Simulation summary

Within DFT (r2SCAN), an O atom (bonded to 2 In, 1 Ga and 1 Zn; to 2 In and 1 Ga without the defect; 2.85 Å from the defect) at an O vacancy holding one H (charge +1; as H on metal; the missing O was bonded to 2 Ga and 1 Zn; nearest metals Ga at 1.7 Å, Zn at 1.8 Å, Ga at 2.8 Å, Zn at 3.4 Å and Ga at 3.7 Å) in amorphous InGaZnO4 with a low mass density of 5.24 g cm⁻³ (remark: such values missed their lab check; a learned potential made the glass; the structure isn't a minimum in HSE06; includes a lasting rearrangement of the glass) is found to have a C_Q(¹⁷O) of -2.50 MHz and an EFG asymmetry parameter η of 0.71.